[r²SCAN+rVV10] clean Ta(110) surface, surface Ta atom (bonded to H and 10 Ta; level with the adsorbate-free surface's top heavy atom; one of 2 alike) beside the adsorbed product of the step OMe* → H2C=O* + H* (earlier: OMe is adsorbed alone), adsorption density 0.81 nm⁻² (remark: the product may have lower forms): bond length Ta-H = 2.04 Å, shortest bond length Ta-Ta = 2.78 Å, longest bond length Ta-Ta = 3.30 Å